{"formula": "MgScCu", "sg": "I4mm", "xc": "DFT-PBEsol", "resistivity times mean free path, ρλ (mean over directions) [10⁻¹⁶ Ω m²]": 9.857, "resistivity times mean free path, ρλ (in the basal plane) [10⁻¹⁶ Ω m²]": 10.11, "resistivity times mean free path, ρλ (along c) [10⁻¹⁶ Ω m²]": 9.382, "Poisson's ratio (Hill average)": 0.247, "longitudinal speed of sound in a polycrystal [km/s]": 5.323, "transverse speed of sound in a polycrystal [km/s]": 3.084}
{"formula": "cubic Sr4As", "sg": "Pm-3m, No. 221", "xc": "DFT-PBEsol", "resistivity times mean free path, ρλ (mean over directions) [10⁻¹⁶ Ω m²]": 27.43, "Poisson's ratio (Hill average)": 0.267, "longitudinal speed of sound in a polycrystal [km/s]": 3.482, "transverse speed of sound in a polycrystal [km/s]": 1.962, "elastic Debye temperature [K]": 182.2}
{"formula": "tetragonal ZrAlC2", "sg": "P4/mmm, No. 123", "xc": "DFT-PBEsol", "resistivity times mean free path, ρλ (mean over directions) [10⁻¹⁶ Ω m²]": 7.737, "resistivity times mean free path, ρλ (in the basal plane) [10⁻¹⁶ Ω m²]": 12.10, "resistivity times mean free path, ρλ (along c) [10⁻¹⁶ Ω m²]": 4.496, "Poisson's ratio (Hill average)": 0.271, "longitudinal speed of sound in a polycrystal [km/s]": 8.162, "transverse speed of sound in a polycrystal [km/s]": 4.573}
{"formula": "PtPdAgSi", "sg": "P4mm", "xc": "DFT-PBEsol", "resistivity times mean free path, ρλ (mean over directions) [10⁻¹⁶ Ω m²]": 12.73, "resistivity times mean free path, ρλ (in the basal plane) [10⁻¹⁶ Ω m²]": 12.08, "resistivity times mean free path, ρλ (along c) [10⁻¹⁶ Ω m²]": 14.26, "Poisson's ratio (Hill average)": 0.375, "longitudinal speed of sound in a polycrystal [km/s]": 4.356, "transverse speed of sound in a polycrystal [km/s]": 1.947}
{"formula": "tetragonal Sc2VZnN", "sg": "P4/mmm, No. 123", "xc": "DFT-r2SCAN", "resistivity times mean free path, ρλ (mean over directions) [10⁻¹⁶ Ω m²]": 26.81, "resistivity times mean free path, ρλ (in the basal plane) [10⁻¹⁶ Ω m²]": 34.52, "resistivity times mean free path, ρλ (along c) [10⁻¹⁶ Ω m²]": 18.54}
{"formula": "rhombohedral V2AuC", "sg": "R3m, No. 160", "xc": "DFT-PBEsol", "resistivity times mean free path, ρλ (mean over directions) [10⁻¹⁶ Ω m²]": 12.02, "resistivity times mean free path, ρλ (in the basal plane) [10⁻¹⁶ Ω m²]": 10.43, "resistivity times mean free path, ρλ (along c) [10⁻¹⁶ Ω m²]": 17.30, "Poisson's ratio (Hill average)": 0.306, "longitudinal speed of sound in a polycrystal [km/s]": 5.629, "transverse speed of sound in a polycrystal [km/s]": 2.978}
{"formula": "tetragonal VMo", "sg": "P4/nmm, No. 129", "case": "2 + 2 superlattice", "xc": "DFT-PBEsol", "resistivity times mean free path, ρλ (mean over directions) [10⁻¹⁶ Ω m²]": 6.268, "resistivity times mean free path, ρλ (in the basal plane) [10⁻¹⁶ Ω m²]": 6.035, "resistivity times mean free path, ρλ (along c) [10⁻¹⁶ Ω m²]": 6.794, "Poisson's ratio (Hill average)": 0.336, "longitudinal speed of sound in a polycrystal [km/s]": 6.413, "transverse speed of sound in a polycrystal [km/s]": 3.188}
{"formula": "hexagonal YCuP", "sg": "P-6m2, No. 187", "xc": "DFT-PBEsol", "resistivity times mean free path, ρλ (mean over directions) [10⁻¹⁶ Ω m²]": 14.08, "resistivity times mean free path, ρλ (in the basal plane) [10⁻¹⁶ Ω m²]": 14.35, "resistivity times mean free path, ρλ (along c) [10⁻¹⁶ Ω m²]": 13.58, "Poisson's ratio (Hill average)": 0.222, "longitudinal speed of sound in a polycrystal [km/s]": 6.223, "transverse speed of sound in a polycrystal [km/s]": 3.722}
{"formula": "hexagonal LaPdSn", "sg": "P-6m2, No. 187", "xc": "DFT-PBEsol", "resistivity times mean free path, ρλ (mean over directions) [10⁻¹⁶ Ω m²]": 21.11, "resistivity times mean free path, ρλ (in the basal plane) [10⁻¹⁶ Ω m²]": 36.76, "resistivity times mean free path, ρλ (along c) [10⁻¹⁶ Ω m²]": 11.40, "Poisson's ratio (Hill average)": 0.350, "longitudinal speed of sound in a polycrystal [km/s]": 3.746, "transverse speed of sound in a polycrystal [km/s]": 1.801}
{"formula": "tetragonal SrZrCu2", "sg": "P4/mmm, No. 123", "xc": "DFT-PBEsol", "resistivity times mean free path, ρλ (mean over directions) [10⁻¹⁶ Ω m²]": 13.21, "resistivity times mean free path, ρλ (in the basal plane) [10⁻¹⁶ Ω m²]": 10.28, "resistivity times mean free path, ρλ (along c) [10⁻¹⁶ Ω m²]": 30.73, "Poisson's ratio (Hill average)": 0.301, "longitudinal speed of sound in a polycrystal [km/s]": 4.146, "transverse speed of sound in a polycrystal [km/s]": 2.212}
{"formula": "tetragonal CaYPt2", "sg": "P4/mmm, No. 123", "xc": "DFT-PBEsol", "resistivity times mean free path, ρλ (mean over directions) [10⁻¹⁶ Ω m²]": 11.53, "resistivity times mean free path, ρλ (in the basal plane) [10⁻¹⁶ Ω m²]": 11.82, "resistivity times mean free path, ρλ (along c) [10⁻¹⁶ Ω m²]": 10.98, "Poisson's ratio (Hill average)": 0.314, "longitudinal speed of sound in a polycrystal [km/s]": 3.662, "transverse speed of sound in a polycrystal [km/s]": 1.907}
{"formula": "tetragonal Ru2GeAl", "sg": "P4/mmm, No. 123", "xc": "DFT-PBEsol", "resistivity times mean free path, ρλ (mean over directions) [10⁻¹⁶ Ω m²]": 8.601, "resistivity times mean free path, ρλ (in the basal plane) [10⁻¹⁶ Ω m²]": 8.370, "resistivity times mean free path, ρλ (along c) [10⁻¹⁶ Ω m²]": 9.105, "Poisson's ratio (Hill average)": 0.311, "longitudinal speed of sound in a polycrystal [km/s]": 6.202, "transverse speed of sound in a polycrystal [km/s]": 3.248}